{"compound": "barium magnesium oxide (BaMg2O3)", "space_group": "Immm", "system": "(011) face, half a layer of Ba termination above O, from the bulk band edges", "method": "r2SCAN", "conduction band minimum below the vacuum level [eV]": -0.24}
{"compound": "thallium hafnium selenide (Tl2HfSe3)", "space_group": "P21/m", "system": "(001) face, half a layer of Tl termination above Se, from the bulk band edges", "method": "r2SCAN+rVV10", "conduction band minimum below the vacuum level [eV]": 3.21}